compound & symmetry & case & functional & result \\
\hline
LaPt$_{4}$Si$_{4}$Y & P4mm, tetragonal & - & GGA-PBEsol & DOS(E$_{F}$) 0.522 states/eV per atom \\
ordered Ge$_{0.125}$Si$_{0.875}$ & R3m, rhombohedral & on the lattice of SnSi7 & GGA-PBEsol & lowest Γ-point phonon frequency excluding acoustic modes (imaginary reported as negative) 78.29 cm-1 \\